Computed values

crystal	space group	case	method	remark	result
TlNbO4	P2/c	on the lattice of InNbO4	vdW-DF2	doubtful	hole effective mass m<sub>h</sub>* harmonically averaged over directions 1.474 m0
α-NbO2	I41/a	-	optPBE-vdW	-	hole effective mass m<sub>h</sub>* harmonically averaged over directions 2.838 m0
CrO	P42/mmc	-0.8% biaxial strain in the (001) plane	TASK	doubtful	hole effective mass m<sub>h</sub>* harmonically averaged over directions 2.921 m0
Mg6Te5Se	C2/m	-3.6% uniaxial strain along [010], other dimensions held	r2SCAN	-	hole effective mass m<sub>h</sub>* harmonically averaged over directions 0.354 m0; E<sub>strain</sub> 11.11 meV per atom; σ<sub>uniaxial</sub> (tensile > 0) -4.073 GPa
hexagonal BaHSeI	P6<sub>3</sub>mc	-	PBEsol	-	hole effective mass m<sub>h</sub>* harmonically averaged over directions 1.751 m0; Voigt–Reuss–Hill shear modulus 4.44 GPa; Young's modulus (Voigt–Reuss–Hill average) 12.28 GPa; C<sub>11</sub> 24.30 GPa; C<sub>12</sub> 20.68 GPa
orthorhombic C<sub>4</sub>H<sub>6</sub>O<sub>2</sub>	Fdd2	-	rVV10	doubtful	hole effective mass m<sub>h</sub>* harmonically averaged over directions 4.269 m0
AlB2N2As	Fmm2	-	r²SCAN+rVV10	-	hole effective mass m<sub>h</sub>* harmonically averaged over directions 0.639 m0
C3H7NO2	P-1	at 1 GPa	r²SCAN+D3(BJ)-ATM	doubtful	hole effective mass m<sub>h</sub>* harmonically averaged over directions 3.886 m0
triclinic C<sub>14</sub>H<sub>10</sub>B<sub>2</sub>Cl<sub>4</sub>O<sub>4</sub>	P-1	-	r²SCAN+D3(BJ)	doubtful	hole effective mass m<sub>h</sub>* harmonically averaged over directions 3.690 m0
Mg2CdI6	C2/m	at 2 GPa	LDA	doubtful	hole effective mass m<sub>h</sub>* harmonically averaged over directions 0.793 m0
Ruddlesden-Popper Ba<sub>2</sub>ZrO<sub>4</sub>	-	+3% [001]/[100] shear strain	PBEsol	doubtful	hole effective mass m<sub>h</sub>* harmonically averaged over directions 1.532 m0
BaSr3SeTe3	Amm2	-1% biaxial strain in the (010) plane	PBEsol	-	hole effective mass m<sub>h</sub>* harmonically averaged over directions 0.372 m0; E<sub>strain</sub> 2.299 meV per atom; ⟨σ<sub>∥</sub>⟩ (tension positive) -1.032 GPa
monoclinic RuO<sub>4</sub> (ruthenium(VIII) oxide)	C2/c	-3% (100) biaxial strain, out-of-plane dimension fixed	r²SCAN+D3(BJ)	doubtful	hole effective mass m<sub>h</sub>* harmonically averaged over directions 2.091 m0
orthorhombic C<sub>16</sub>H<sub>8</sub>Se<sub>3</sub>	P2<sub>1</sub>2<sub>1</sub>2<sub>1</sub>	using the C<sub>16</sub>H<sub>8</sub>S<sub>3</sub> cell parameters	r²SCAN+rVV10	-	hole effective mass m<sub>h</sub>* harmonically averaged over directions 2.890 m0
K3Na2AuO2Te	P-4m2	+2% biaxial strain in the (001) plane, other dimensions held	LDA	-	hole effective mass m<sub>h</sub>* harmonically averaged over directions 1.287 m0; E<sub>strain</sub> 4.169 meV per atom; ⟨σ<sub>∥</sub>⟩ (tension positive) 1.272 GPa
monoclinic Al<sub>4</sub>PAsSb<sub>2</sub>	Cm	-	mBJ	doubtful	hole effective mass m<sub>h</sub>* harmonically averaged over directions 0.292 m0
trigonal Pb<sub>2</sub>SeTe	P3m1	-	PBEsol	-	hole effective mass m<sub>h</sub>* harmonically averaged over directions 0.419 m0; C<sub>11</sub> 45.59 GPa; C<sub>12</sub> 48.81 GPa; C<sub>13</sub> 10.98 GPa; C<sub>33</sub> 56.26 GPa
tetragonal Cs<sub>2</sub>Ca<sub>2</sub>AsSb	P4mm	using the Cs<sub>2</sub>Sr<sub>2</sub>AsSb cell parameters	SCAN+rVV10	-	hole effective mass m<sub>h</sub>* harmonically averaged over directions 2.164 m0
monoclinic C<sub>10</sub>H<sub>8</sub>N<sub>2</sub>	P2<sub>1</sub>/c	at 4.5 GPa	r²SCAN+rVV10	-	hole effective mass m<sub>h</sub>* harmonically averaged over directions 2.162 m0
rhombohedral Li<sub>7</sub>BiO<sub>6</sub>	R3	using the Li<sub>7</sub>NbO<sub>6</sub> cell parameters	r2SCAN	doubtful	hole effective mass m<sub>h</sub>* harmonically averaged over directions 3.016 m0
WMoSSe3	P21/m	at 1 GPa	vdW-DF2	-	hole effective mass m<sub>h</sub>* harmonically averaged over directions 0.974 m0
orthorhombic H<sub>3</sub>GaNF<sub>3</sub>	Aem2	+2.25% (010) biaxial strain, out-of-plane dimension fixed	WC	doubtful	hole effective mass m<sub>h</sub>* harmonically averaged over directions 3.140 m0
monoclinic C<sub>10</sub>H<sub>24</sub>P<sub>2</sub>O<sub>4</sub>	C2/m	-2% strain applied along the [001] axis	rVV10	doubtful	hole effective mass m<sub>h</sub>* harmonically averaged over directions 3.051 m0
C7H7ClN2O	P-1	-	LDA	doubtful	hole effective mass m<sub>h</sub>* harmonically averaged over directions 4.393 m0